{"compound": "wurtzite CdS", "space_group": "P63mc", "system": "-2.4% biaxial strain in the (0001) plane", "method": "HSE06@PBE", "calculated direct gap Eg,dir [eV]": 1.949, "measured": "unstrained CdS (P63mc): band gap 2.42 eV (bulk)"}
{"compound": "Ca3SeTe2", "space_group": "P-6m2", "method": "GGA-PBEsol", "E_f [eV atom⁻¹]": -1.70}
{"compound": "PbCaSn2O6", "space_group": "P4/mmm", "method": "WC", "electron effective mass [m_e]": 0.22}
{"compound": "lead bismuth niobium oxide (Pb2BiNbO6)", "space_group": "P4/mmm", "method": "MACE-MPA-0 (machine-learned potential)", "E_f [eV atom⁻¹]": -1.59}